Calculated properties

Task: estimate the r²SCAN+rVV10 result for a P4mm PbZr0.5Ti0.5O3(001) ferroelectric capacitor with NiO2-terminated LaNiO3(001) top and bottom electrodes in short circuit (17 cation planes thick, ending in PbO, ordered alloy, cubic perovskite LaNiO3 strained to fit the film, abrupt single-domain model) (remark: not checked against measurements).
Answer: mean out-of-plane polar shift between the cation and anion sublattices in the bulk 0.42 Å

Q: What does r²SCAN+rVV10 give for an orthorhombic (Pca2_1) HfO2(001) ferroelectric capacitor with Mo(110) electrodes at zero bias (4 cation layers thick, bcc Mo strained to match the film, single domain with abrupt interfaces, polarization relative to cubic fluorite) (remark: not checked against measurements)?
A: The mean out-of-plane polar shift between the cation and anion sublattices in the bulk is 0.29 Å.

Q: What does r²SCAN+rVV10 give for a shorted capacitor of wurtzite Al0.67Sc0.33N (0001) between Al(111) electrodes (16 cation planes thick, ordered alloy with zigzag chains of the rarer cation, fcc Al strained to fit the film, abrupt single-domain model) (remark: not checked against measurements)?
A: The mean out-of-plane polar shift between the cation and anion sublattices in the bulk is 0.50 Å.

Task: estimate the r²SCAN+rVV10 result for a shorted capacitor of wurtzite AlN (0001) between Hf(0001) electrodes (8 cation planes thick, hcp Hf strained to fit the film, single domain) (remark: not checked against measurements).
Answer: mean out-of-plane polar shift between the cation and anion sublattices in the bulk 0.59 Å

Q: What does r²SCAN+rVV10 give for a wurtzite Al0.67Sc0.33N (0001) film sandwiched between short-circuited SrO-terminated SrRuO3(001) electrodes (8 cation planes thick, ordered alloy with zigzag chains of the rarer cation, cubic perovskite SrRuO3 strained to fit the film, abrupt single-domain model, polarity named as it started) (remark: not checked against measurements)?
A: The mean out-of-plane polar shift between the cation and anion sublattices in the bulk is 0.50 Å.

Task: estimate the r²SCAN+rVV10 result for a parallel-plate capacitor of wurtzite-type Al0.67Sc0.33N(0001) with both V(001) plates grounded (8 cation planes thick, ordered alloy with zigzag chains of the rarer cation, bcc V strained to fit the film, single domain) (remark: not checked against measurements).
Answer: mean out-of-plane polar shift between the cation and anion sublattices in the bulk 0.50 Å

Task: estimate the r²SCAN+rVV10 result for a wurtzite-type Al0.75Y0.25N(0001) capacitor with N-terminated TaN(111) electrodes at zero bias (8 cation layers thick, ordered alloy with minority cations in zigzag chains, rock-salt TaN strained to match the film, abrupt interfaces, single domain) (remark: not checked against measurements).
Answer: mean out-of-plane polar shift between the cation and anion sublattices in the bulk 0.57 Å

Q: What does r²SCAN+rVV10 give for a wurtzite-type Ga0.67Sc0.33N(0001) capacitor with N-terminated TaN(111) electrodes at zero bias (8 cation layers thick, ordered alloy with minority cations in zigzag chains, rock-salt TaN strained to match the film, abrupt interfaces, single domain) (remark: not checked against measurements)?
A: The mean out-of-plane polar shift between the cation and anion sublattices in the bulk is 0.58 Å.

Task: estimate the r²SCAN+rVV10 result for a shorted capacitor of wurtzite Al0.67Sc0.33N (0001) between Al-ended RhAl(001) electrodes (8 cation planes thick, ordered alloy with zigzag chains of the rarer cation, CsCl-type RhAl strained to fit the film, abrupt single-domain model) (remark: not checked against measurements).
Answer: mean out-of-plane polar shift between the cation and anion sublattices in the bulk 0.50 Å

Q: What does r²SCAN+rVV10 give for a shorted capacitor of polar (Pca21) HfO2 (001) between N-ended WN(0001) electrodes (8 cation planes thick, NiAs-type WN strained to fit the film, abrupt single-domain model, polarization counted from cubic fluorite) (remark: not checked against measurements)?
A: The mean out-of-plane polar shift between the cation and anion sublattices in the bulk is 0.29 Å.

Q: What does r²SCAN+rVV10 give for a shorted MFM capacitor with a Pca21 HfO2(001) ferroelectric layer and LaNiO3(001) electrodes (LaO termination) (8 cation planes thick, cubic perovskite LaNiO3 strained to fit the film, abrupt single-domain model, polarization counted from cubic fluorite) (remark: not checked against measurements)?
A: The mean out-of-plane polar shift between the cation and anion sublattices in the bulk is 0.29 Å.

Q: What does r²SCAN+rVV10 give for an MFM capacitor at 0 V (ferroelectric: Pca21 Hf0.5Zr0.5O2 (111), both electrodes: Pt (111)) (monodomain ordered-alloy ferroelectric 4 cation layers thick, fcc Pt constrained to its in-plane lattice, abrupt interfaces, polarization with respect to Fm-3m fluorite) (remark: not checked against measurements)?
A: The mean out-of-plane polar shift between the cation and anion sublattices in the bulk is 0.17 Å.